Calculated properties

compound  symmetry  case  method  result
Sn2GeSTe2(11-20) surface  P3m1  6.3-Å-thick slab  DFT-PBEsol  average nearest-neighbour interatomic distance 2.663 Å; slab thickness between the outermost nuclei 4.311 Å; shortest interatomic distance d_min 2.447 Å
CaLaCu4Ge4(010) surface  C2/m  8.4-Å-thick slab  DFT-PBE  average nearest-neighbour interatomic distance 2.567 Å; slab thickness between the outermost nuclei 6.826 Å; shortest interatomic distance d_min 2.409 Å
NbMnGe(10-10) surface  P-62m  5.5-Å-thick slab  DFT (LDA)  average nearest-neighbour interatomic distance 2.484 Å; slab thickness between the outermost nuclei 4.167 Å; shortest interatomic distance d_min 2.354 Å
InGa5As6(010) surface  Cm  12.4-Å-thick slab  DFT-PBE  average nearest-neighbour interatomic distance 2.498 Å; slab thickness between the outermost nuclei 11.15 Å; shortest interatomic distance d_min 2.467 Å
WGeSi(110) surface  I4mm  7.0-Å-thick slab  DFT-PBE  average nearest-neighbour interatomic distance 2.556 Å; slab thickness between the outermost nuclei 5.113 Å; shortest interatomic distance d_min 2.503 Å
ZrSeTe  P3m1  ultrathin sheet, 5 monolayers  PBE+D3(BJ)  average nearest-neighbour interatomic distance 2.751 Å; thickness excluding van der Waals radii 28.84 Å; mean interlayer spacing ⟨d⟩ 6.353 Å
MoAl5(10-10) surface  P6_322  12.8-Å-thick slab  DFT-PBE  average nearest-neighbour interatomic distance 2.700 Å; slab thickness between the outermost nuclei 11.39 Å; shortest interatomic distance d_min 2.601 Å
1T-PtSe2  P-3m1  sheet, 4 layers  PBE+D3(BJ)  average nearest-neighbour interatomic distance 2.522 Å; thickness excluding van der Waals radii 17.22 Å; mean interlayer spacing ⟨d⟩ 4.873 Å
orthorhombic ZnGeN2(010) surface  -  9.6-Å-thick slab  DFT-PBEsol  average nearest-neighbour interatomic distance 1.862 Å; slab thickness between the outermost nuclei 8.374 Å; shortest interatomic distance d_min 1.760 Å
CdI2-type FeBr2  P-3m1  ultrathin sheet, 2 monolayers  rev-vdW-DF2  average nearest-neighbour interatomic distance 2.602 Å; thickness excluding van der Waals radii 9.245 Å; mean interlayer spacing ⟨d⟩ 6.226 Å
MoSeTe  R3m  ultrathin sheet, 2 monolayers  PBE+D3(BJ)  average nearest-neighbour interatomic distance 2.599 Å; thickness excluding van der Waals radii 10.13 Å; mean interlayer spacing ⟨d⟩ 6.638 Å
IrCo2Pt(100) surface  I-4m2  5.5-Å-thick slab  DFT-PBEsol  average nearest-neighbour interatomic distance 2.531 Å; slab thickness between the outermost nuclei 3.642 Å; shortest interatomic distance d_min 2.470 Å
TiPtSiGe  Pmn21  (100) surface, 7.2 Å film  DFT-PBE  average nearest-neighbour interatomic distance 2.511 Å; slab thickness between the outermost nuclei 5.788 Å; shortest interatomic distance d_min 2.478 Å
NiIr(110) surface  P4/mmm  15.1-Å-thick slab  DFT-PBE  average nearest-neighbour interatomic distance 2.572 Å; slab thickness between the outermost nuclei 13.08 Å; shortest interatomic distance d_min 2.540 Å
In3NPAs(11-20) surface  P3m1  6.1-Å-thick slab  DFT-PBE  average nearest-neighbour interatomic distance 2.366 Å; slab thickness between the outermost nuclei 4.978 Å; shortest interatomic distance d_min 2.095 Å
CsCl-type IrAl(110) surface  -  19.0-Å-thick slab  DFT-PBEsol  average nearest-neighbour interatomic distance 2.543 Å; slab thickness between the outermost nuclei 17.20 Å; shortest interatomic distance d_min 2.477 Å
Ni  Fm-3m  (111) surface, 10.0 Å film  DFT-PBEsol  average nearest-neighbour interatomic distance 2.431 Å; slab thickness between the outermost nuclei 7.938 Å; shortest interatomic distance d_min 2.427 Å
IrAsI  P3m1  sheet, 1 layer  PBE+D3(BJ)  average nearest-neighbour interatomic distance 2.567 Å; thickness excluding van der Waals radii 2.883 Å; lattice parameter a 3.783 Å
BaSnGe2  Cmcm  (001) surface, 5.2 Å film  DFT (LDA)  average nearest-neighbour interatomic distance 2.825 Å; slab thickness between the outermost nuclei 2.814 Å; shortest interatomic distance d_min 2.634 Å
Nb2CO(10-10) surface  R-3m  5.5-Å-thick slab  DFT-PBE  average nearest-neighbour interatomic distance 2.089 Å; slab thickness between the outermost nuclei 6.008 Å; shortest interatomic distance d_min 2.014 Å
GaAlP2  I-42d  (110) surface, 3.9 Å film  DFT-PBEsol  average nearest-neighbour interatomic distance 2.286 Å; slab thickness between the outermost nuclei 2.345 Å; shortest interatomic distance d_min 2.280 Å
Al2Cu(110) surface  Immm  9.0-Å-thick slab  DFT-PBE  average nearest-neighbour interatomic distance 2.670 Å; slab thickness between the outermost nuclei 6.861 Å; shortest interatomic distance d_min 2.645 Å
CoNiSi2(010) surface  Pmc2_1  5.8-Å-thick slab  DFT-PBEsol  average nearest-neighbour interatomic distance 2.210 Å; slab thickness between the outermost nuclei 4.778 Å; shortest interatomic distance d_min 2.180 Å
NiCu5(010) surface  C2/m  7.5-Å-thick slab  DFT-PBEsol  average nearest-neighbour interatomic distance 2.443 Å; slab thickness between the outermost nuclei 6.125 Å; shortest interatomic distance d_min 2.438 Å
WMoSSe3  Pmn21  sheet, 4 layers  PBE+D3(BJ)  average nearest-neighbour interatomic distance 2.468 Å; thickness excluding van der Waals radii 22.41 Å; mean interlayer spacing ⟨d⟩ 6.335 Å
MoSSe  P-3m1  ultrathin sheet, 3 monolayers  PBE+D3(BJ)  average nearest-neighbour interatomic distance 2.446 Å; thickness excluding van der Waals radii 15.75 Å; mean interlayer spacing ⟨d⟩ 6.256 Å
BAs  P-6m2  sheet, 3 layers  rev-vdW-DF2  average nearest-neighbour interatomic distance 1.946 Å; thickness excluding van der Waals radii 7.538 Å; mean interlayer spacing ⟨d⟩ 3.757 Å
Nb2W2MoS10  Cm  ultrathin sheet, 1L nanosheet  r2SCAN+D3(BJ)  average nearest-neighbour interatomic distance 2.413 Å; thickness excluding van der Waals radii 3.120 Å; lattice parameter a 3.253 Å; unit-cell edge length b 28.18 Å
ordered W0.5Mo0.5N(100) surface  Imm2  8.6-Å-thick slab  DFT-PBE  average nearest-neighbour interatomic distance 2.126 Å; slab thickness between the outermost nuclei 7.061 Å; shortest interatomic distance d_min 2.082 Å
TaNbCS(010) surface  Imm2  9.5-Å-thick slab  DFT-PBEsol  average nearest-neighbour interatomic distance 2.262 Å; slab thickness between the outermost nuclei 8.173 Å; shortest interatomic distance d_min 2.110 Å
GeSe2(010) surface  Fdd2  21.3-Å-thick slab  DFT (LDA)  average nearest-neighbour interatomic distance 2.362 Å; slab thickness between the outermost nuclei 20.18 Å; shortest interatomic distance d_min 2.345 Å
TaAl(11-20) surface  P-6m2  7.3-Å-thick slab  DFT-PBE  average nearest-neighbour interatomic distance 2.775 Å; slab thickness between the outermost nuclei 5.676 Å; shortest interatomic distance d_min 2.732 Å